TiPt2Al, (110) film, about 8 Å thick, with Sn for the outermost Al by mBEEF → work function Φ 4.5 eV
Mg2Cd3STe4 (100) surface (Imm2), 9.0 Å thick film by PBEsol → surface energy 0.3 J m-2
intermetallic Ti3NbCo8Al4 (Pm-3m) by PBEsol → magnetic moment per atom 0.3 μ_B/atom
CdHg4S2Se3 (100) surface (Imm2), 8.5 Å thick film by LDA → IP 5.6 eV
Mg9LaY2 (C2/m), neutral Mg vacancy (site 1 of 3), 36-atom cell by OFR2 → density of states N(E) averaged over approximately E_F ± 0.4 eV 0.917 states/eV per atom
ThPo2Br2 (C2/m) by PET-MAD-S 1.6 (machine-learned potential) → shear modulus (VRH average) 10.96 GPa, Hill-averaged Young's modulus 28.34 GPa, Voigt-Reuss-Hill Poisson ratio ν_VRH 0.293, isotropic aggregate V_P 2.252 km/s, polycrystalline shear wave velocity 1.218 km/s, Debye temperature from elastic constants 122.1 K
intermetallic Sr3PtPd8 (C2/m), Cd-on-Pd substitution (7-fold site), 1 out of 24 by OFR2 (remark: doubtful: it includes the strain energy of another functional's geometry) → energy of substitution -0.2 eV
B2 CoGa (Pm-3m) by r2SCAN → a-axis length 2.843 Å; vs measured: a = 2.88 Å (CsCl type)
In2GaP2Sb (Imm2) by r2SCAN → a-axis length 4.230 Å, lattice parameter b 12.57 Å, c 5.999 Å
Pb4SnSTe4 (010) surface (Cm), 6.9 Å thick film by HSE03 → electron affinity 4.0 eV
Hf3Zr2SSe9 (P3m1), neutral Se vacancy (site 8 of 9), 45-atom cell by rVV10 (remark: doubtful) → cell spin magnetic moment 0.192 Bohr magnetons, largest on-site spin moment 0.020 Bohr magnetons
titanium nickel silicide TiNi9Si2 (P4/mmm) by LDA → density of states N(E) averaged over approximately E_F ± 0.4 eV 0.612 states/eV per atom
Cd3ZnSe2Te2 (R3m) by HSE06 → calculated largest energy gap near the Fermi level 1.094 eV, calculated E_LUMO − E_HOMO 1.094 eV
rubidium indium bismuth iodide Rb2InBiI6 (Fm-3m) by HSE06 → calculated electronic band gap 0.8 eV
Li4Sn2S5O (Cm) by MACE-MPA-0+D3(BJ) (machine-learned potential) → polycrystalline shear wave velocity 2.295 km/s, Debye temperature from elastic constants 284.1 K
PtCoO2 (R-3m), Mg substituting for Pt, 1 in 7 by r2SCAN → a-axis length 2.824 Å, c 17.82 Å, average bond length at the dopant site (2 nearest neighbors) 2.011 Å, atomic volume change ΔΩ/Ω_0 0.313 %
InGaBAs3 (P1), Cd-on-Ga substitution (site 2 of 2), 1 out of 4 by r2SCAN → a-axis length 3.817 Å, lattice parameter b 6.879 Å, c 10.42 Å, average bond length at the dopant site (4 nearest neighbors) 2.575 Å, atomic volume change ΔΩ/Ω_0 0.842 %
yttrium indium gallium nitride YInGaN3, (100) thin film, approximately 11 Å thick, indexed in the ordered unit cell, with Sb on the outermost N sites by HSE06 → calculated lowest direct bandgap 1.266 eV
barium silver phosphide BaAgP (P63/mmc), (11-20) slab, 4.4 Å thick film by HSE06 → surface energy 0.7 J m-2
Sr3GeN3 (R-3), P substituting for Ge, 1 in 6 by r2SCAN → energy of substitution -1.7 eV
zirconium iron antimonide ZrFeSb (P63mc) by PET-OMat-S (machine-learned potential) → shear modulus (VRH average) 59.80 GPa, Hill-averaged Young's modulus 154.1 GPa, second-order elastic constant C11 217.9 GPa, second-order elastic constant C12 102.9 GPa, second-order elastic constant C13 79.86 GPa, second-order elastic constant C33 154.8 GPa
intermetallic Ca2AgIn (110) surface (Fm-3m), 10.5 Å thick film by v2-sregTM → calculated electronic band gap 0.0 eV
strontium gold copper silicide SrAuCuSi2 (I-4m2), (100) slab, 6.4 Å thick film by r2SCAN → surface energy 1.1 J m-2
intermetallic MgPtIn, (110) thin film, around 11 angstroms thick, outermost indium swapped out for cadmium by TM → work function Φ 3.9 eV
intermetallic Ba2SrAg (010) surface (Pnma), 11.1 Å thick film by HSEsol → work function Φ 2.3 eV
IrAsTe, (010) thin film, around 12 angstroms thick, outermost tellurium swapped out for sulfur by PBEsol → IP 5.6 eV
platinum palladium boride Pt2PdB (Cmcm), (110) slab, 9.7 Å thick film by HSE06 → work function Φ 5.3 eV
intermetallic Sr3CaAl8 (P3m1), Na-on-Sr substitution (next to 12 Al and 4 Sr), 1 out of 9 by mBEEF (remark: doubtful: the cell isn't fully relaxed) → energy of substitution 0.7 eV
cesium copper selenide CsCuSe (Cmcm) by HSE06 → calculated largest energy gap near the Fermi level 2.692 eV, calculated E_LUMO − E_HOMO 2.692 eV
KHBr2 (P63/mmc), neutral Br vacancy, 32-atom cell, chemical potentials of the pure elements by WC (remark: doubtful: it includes the strain energy of another functional's geometry) → ΔE_f 3.9 eV
monoclinic diarsenic tritelluride, Pt-on-As substitution (6-fold site), 1 out of 12 by MACE-MPA-0+D3(BJ) (machine-learned potential) → energy of substitution -0.8 eV
intermetallic BaIrNiCu (11-20) surface (R3m), 4.2 Å thick film by r2SCAN (remark: doubtful: it includes the strain energy of another functional's geometry) → surface energy 1.3 J m-2